Computed values

Q: What does RPBE//r²SCAN+rVV10 give for the reaction Si-H* + SiMe3(NMe2) → Si-SiMe3* + HNMe2 (ligand exchange on a hydrogen-ended surface) on Si(111) surface with every top-layer Si atom singly H-terminated (slab model with a 1.15 nm² lateral cell) (remark: not checked against measurements)?
A: The surface reaction barrier from the adsorbed reactant, E<sub>act</sub> is 1.97 eV, the ΔE‡ measured from the infinitely separated reactants is 2.21 eV, the energy barrier of the reverse surface reaction, from adsorbed products is 1.56 eV and the overall energy barrier including desorption (largest rise from any state to a later one) is 2.21 eV.

Q: What does HSE06-D3(BJ)//r²SCAN+rVV10 give for the etch step (*O)SiF3 + H(g) → *O• + SiHF3(g) (H• breaking the last Si-O back bond, from the Si side; once the site has reacted with 2 HF) on α-cristobalite SiO<sub>2</sub>(101), θ(F) = 4.9 nm⁻² (periodic surface cell, 1.63 nm² in area) (remark: this method missed its lab check on barriers; semilocal DFT tends to lower or remove radicals' barriers)?
A: The forward activation barrier starting from the adsorbed reactant is 2.41 eV, the relative energy of the transition state, with the separated reactants as zero is 2.40 eV, the transition-state energy relative to the adsorbed products is 0.70 eV and the overall barrier including desorption (largest rise from any state to a later one) is 2.41 eV.

Task: estimate the r²SCAN+rVV10 result for the reaction SiH3CH3(g) → SiH2CH3* + H* (dissociative adsorption) at two neighbouring rebonded atoms at a step's foot (bare Ge and bare Ge) on otherwise hydrogen-terminated Si(001) 2x1 surface with rebonded SB-type steps (slab model with a 4.73 nm² lateral cell) (remark: this method missed its lab check on barriers).
Answer: surface reaction barrier from the adsorbed reactant, E<sub>act</sub> 0.20 eV, ΔE‡ measured from the infinitely separated reactants -0.25 eV and reverse reaction barrier 1.78 eV

Task: estimate the r²SCAN on r²SCAN+rVV10 geometries result for the reaction Si-C + H2O → Si-OH + H-C of one molecule with one Si-C bond in hydrogenated amorphous silicon carbon nitride (SiCN:H) with 21 at.% H (model composition Si<sub>46</sub>N<sub>32</sub>C<sub>26</sub>H<sub>28</sub>) (representative scissile bond of 1.9 Å, attacked Si center bearing 2 N and 2 C, departing C bearing 2 H and 2 Si, angled 107°, 110° and 112° from that bond) (remark: barely checked against measurements; the glass is a bond-switching model; other bonds change too; this glass's gap and easiest reactions may be those of defects; probably about 0.2 eV too low, to judge by coupled cluster on molecules; includes the molecule's move from another atom, where it may react more easily).
Answer: activation energy E<sub>a</sub> from the lowest-energy pre-reaction state at the bond 1.46 eV

Q: What does ωB97M-V//r²SCAN+rVV10 give for the reaction O-H* + SiMe3(NHSiMe3) → O-SiMe3* + SiMe3(NH2) (SiMe3(NHSiMe3) = hexamethyldisilazane) on a-HfO<sub>2</sub> (6.7 OH/nm²) (1.19 nm² of surface per supercell) (remark: r2SCAN+rVV10 missed its lab check on barriers; a lower path may exist; one patch of a glass that a learned potential made)?
A: The E<sub>TS</sub> − E<sub>IS</sub>, with the adsorbed state as initial state (IS) is 0.98 eV and the transition-state level, with the zero of energy at the separated reactants is -0.16 eV.

Q: What does HSE06-D3(BJ)//r²SCAN+rVV10 give for the reaction SiPh(OMe)3 → SiPh(OMe)2* + OMe* (SiPh(OMe)3 = trimethoxy(phenyl)silane) on a-Al<sub>2</sub>O<sub>3</sub> (7.2 OH/nm²) (2.22 nm² of surface per supercell) (remark: r2SCAN+rVV10 missed its lab check on barriers; one patch of a glass that a learned potential made; the slab has a lower form)?
A: The E<sub>TS</sub> − E<sub>IS</sub>, with the adsorbed state as initial state (IS) is 1.16 eV and the transition-state level, with the zero of energy at the separated reactants is -0.54 eV.

Task: estimate the r²SCAN+rVV10 result for the ligand transfer F* + SiHCl(CH3)2 → Cl* + SiHF(CH3)2, which hands Cl to a top Zr atom (originally bonded to 5 F and 3 O) on fluorinated m-ZrO<sub>2</sub>(-111) with 18.0 F/nm² (periodic surface cell, 1.33 nm² in area) (remark: this method missed its lab check on barriers; a lower path may exist; the starting site has a lower form; the surface is metastable, as it has a lower form).
Answer: forward activation barrier starting from the adsorbed reactant 1.61 eV, relative energy of the transition state, with the separated reactants as zero 0.95 eV and transition-state energy relative to the adsorbed products 0.55 eV

Task: estimate the rev-vdW-DF2//r²SCAN+rVV10 result for the reaction C4H7O2* + H* → nPrCOOH at a full inhibitor layer of butanoic acid (bound by nPrCOOH + NH2* → C4H7O2* + NH3; 4.3 per nm²) on a-Si<sub>3</sub>N<sub>4</sub> surface bearing 4.3 NH<sub>2</sub> groups and 4.3 NH groups per nm² (1.16 nm² of surface per supercell) (remark: r2SCAN+rVV10 missed its lab check on layers' densities and losses; a higher saddle may lie on the way; its edge-sharing tetrahedra may be unusually reactive; one patch of a glass that a learned potential made; the slab has a lower form).
Answer: ΔE‡ 2.60 eV

Q: What does optB88-vdW//r²SCAN+rVV10 give for the reaction MoOF4 → MoF4* + O* on bare TiN(100) (1.16 nm² cell) (remark: r2SCAN+rVV10 missed its lab check on barriers)?
A: The E<sub>TS</sub> − E<sub>IS</sub>, with the adsorbed state as initial state (IS) is 1.96 eV and the transition-state level, with the zero of energy at the separated reactants is -2.51 eV.

Q: What does ωB97M-V//r²SCAN+rVV10 give for the reaction H* + H* → H2(g) (recombinative desorption) at the two atoms of one dimer (Si-H and C-H) on H/Si(001)-(2×1) (slab model with a 2.36 nm² lateral cell) (remark: r2SCAN+rVV10 missed its lab check on barriers)?
A: The E<sub>act</sub> is 3.28 eV and the energy barrier of the reverse surface reaction, from adsorbed products is 0.89 eV.